{"formula": "Fe2ZrO5", "sg": "No. 63", "case": "neutral point defect V_{O} (next to 3 Fe and 1 Zr), 48-atom simulation cell", "xc": "r2SCAN+rVV10", "remark": "doubtful: the moment doesn't fit the electron count, so bands are partly filled on this k-mesh", "total spin magnetic moment of the cell [Bohr magnetons]": 1.764, "maximum local spin moment [Bohr magnetons]": 3.984}
{"formula": "Ca2Ru3O8", "sg": "No. 1", "case": "point defect P_{O} (site 7 of 8), substituted fraction x = 1/16", "xc": "r2SCAN+rVV10", "total spin magnetic moment of the cell [Bohr magnetons]": 7, "maximum local spin moment [Bohr magnetons]": 1.301}
{"formula": "wolframite-type gallium tantalate", "sg": "No. 13", "case": "point defect Pt_{Ga}, 25% Pt doping", "xc": "DFT-PBEsol", "remark": "doubtful: the moment doesn't fit the electron count, so bands are partly filled on this k-mesh", "total spin magnetic moment of the cell [Bohr magnetons]": 0.561, "maximum local spin moment [Bohr magnetons]": 0.254}
{"formula": "MgCdZnSe3", "sg": "No. 44", "case": "point defect Fe_{Zn}, substituted fraction x = 1/5", "xc": "DSH", "total spin magnetic moment of the cell [Bohr magnetons]": 4, "maximum local spin moment [Bohr magnetons]": 3.735}
{"formula": "Cs4LiNi5S8", "sg": "No. 6", "case": "closely spaced dopants", "xc": "r2SCAN+rVV10", "remark": "doubtful: the moment doesn't fit the electron count, so bands are partly filled on this k-mesh", "total spin magnetic moment of the cell [Bohr magnetons]": 1.843, "maximum local spin moment [Bohr magnetons]": 0.546}
{"formula": "GeSi3", "sg": "No. 157", "case": "neutral point defect V_{Ge} (site 1 of 2), 72-atom simulation cell", "xc": "DFT (r2SCAN)", "remark": "doubtful", "total spin magnetic moment of the cell [Bohr magnetons]": 0.250, "maximum local spin moment [Bohr magnetons]": 0.069}
{"formula": "Cd2AlBiO6", "sg": "R3", "case": "neutral Cd vacancy (site 1 of 2), 40-atom cell", "xc": "DFT-PBEsol", "total spin magnetic moment of the cell [Bohr magnetons]": 2, "maximum local spin moment [Bohr magnetons]": 0.142}
{"formula": "β-germanium nitride", "sg": "No. 176", "case": "point defect Re_{Ge}, substituted fraction x = 1/18", "xc": "DFT (r2SCAN)", "total spin magnetic moment of the cell [Bohr magnetons]": 1}
{"formula": "monoclinic yttrium niobate", "case": "point defect La_{Nb}, substituted fraction x = 1/4", "xc": "DFT-PBEsol", "total spin magnetic moment of the cell [Bohr magnetons]": 2, "maximum local spin moment [Bohr magnetons]": 0.420}
{"formula": "Sc2FeCo3", "sg": "No. 166", "case": "point defect Au_{Fe}, substituted fraction x = 1/4", "xc": "DFT (r2SCAN)", "remark": "doubtful", "total spin magnetic moment of the cell [Bohr magnetons]": 19.12}
{"formula": "Sr4N2HBr", "sg": "R-3m", "case": "S substituting for N, 1 in 8", "xc": "DFT-PBEsol", "remark": "doubtful", "total spin magnetic moment of the cell [Bohr magnetons]": 0.151, "maximum local spin moment [Bohr magnetons]": 0.007}
{"formula": "akimotoite (MgSiO3)", "sg": "R-3", "case": "Sb substituting for Mg, 1 in 14", "xc": "optB86b-vdW", "total spin magnetic moment of the cell [Bohr magnetons]": 0.998, "maximum local spin moment [Bohr magnetons]": 0.371}
{"formula": "β-Ga2Se3", "sg": "Cc", "case": "Ni substituting for Ga (site 2 of 2), 1 in 12", "xc": "r2SCAN+rVV10", "total spin magnetic moment of the cell [Bohr magnetons]": 3, "maximum local spin moment [Bohr magnetons]": 1.423}
{"formula": "Mg2LaNbN4", "sg": "No. 31", "case": "point defect Ba_{La}, substituted fraction x = 1/4", "xc": "DFT-PBEsol", "total spin magnetic moment of the cell [Bohr magnetons]": 1, "maximum local spin moment [Bohr magnetons]": 0.156}
{"formula": "monoclinic nickel tungstate", "case": "point defect Al_{Ni}, substituted fraction x = 1/4", "xc": "AK13", "remark": "not the ground state", "total spin magnetic moment of the cell [Bohr magnetons]": 5, "maximum local spin moment [Bohr magnetons]": 1.545}
{"formula": "CaPb2Br6", "case": "point defect S_{Br} (next to 3 Pb) in a sheet, substituted fraction x = 1/18", "xc": "DFT (LDA)", "total spin magnetic moment of the cell [Bohr magnetons]": 1, "maximum local spin moment [Bohr magnetons]": 0.429}
{"formula": "KZn2BO3Br2", "sg": "R32", "case": "Sb substituting for Zn, 1 in 14", "xc": "DFT (r2SCAN)", "total spin magnetic moment of the cell [Bohr magnetons]": 1, "maximum local spin moment [Bohr magnetons]": 0.204}
{"formula": "ferric chloride", "sg": "No. 1", "case": "point defect Te_{Cl} (site 3 of 6), substituted fraction x = 1/24", "xc": "DFT (r2SCAN)", "total spin magnetic moment of the cell [Bohr magnetons]": 1, "maximum local spin moment [Bohr magnetons]": 3.807}
{"formula": "MgZnSiO4", "sg": "No. 12", "case": "point defect B_{Si}, substituted fraction x = 1/4", "xc": "r2SCAN+D3(BJ)", "total spin magnetic moment of the cell [Bohr magnetons]": 1, "maximum local spin moment [Bohr magnetons]": 0.268}
{"formula": "ordered inverse spinel magnesium orthotitanate", "case": "point defect Au_{Mg} (4-fold site), substituted fraction x = 1/8", "xc": "DFT (LDA)", "remark": "doubtful: the moment doesn't fit the electron count, so bands are partly filled on this k-mesh", "total spin magnetic moment of the cell [Bohr magnetons]": 0.787, "maximum local spin moment [Bohr magnetons]": 0.324}
{"formula": "molybdenum ditelluride", "case": "point defect Al_{Mo} in a sheet, 11.1% Al doping", "xc": "DFT-PBEsol", "remark": "doubtful: the moment doesn't fit the electron count, so bands are partly filled on this k-mesh", "total spin magnetic moment of the cell [Bohr magnetons]": 2.002, "maximum local spin moment [Bohr magnetons]": 0.198}
{"formula": "In2PbF4", "case": "neutral point defect V_{Pb} in a sheet, 28-atom simulation cell", "xc": "DFT (r2SCAN)", "remark": "doubtful", "total spin magnetic moment of the cell [Bohr magnetons]": 0.000}
{"formula": "ZnAl2Se3Te", "sg": "No. 1", "case": "neutral point defect V_{Al} (site 2 of 2), 35-atom simulation cell", "xc": "mTASK", "total spin magnetic moment of the cell [Bohr magnetons]": 0.995, "maximum local spin moment [Bohr magnetons]": 0.339}
{"formula": "Rb2AgCl7", "sg": "C2/m", "case": "neutral Cl vacancy (next to 2 Cl), 40-atom cell", "xc": "DFT-PBEsol", "total spin magnetic moment of the cell [Bohr magnetons]": 0.989, "maximum local spin moment [Bohr magnetons]": 0.276}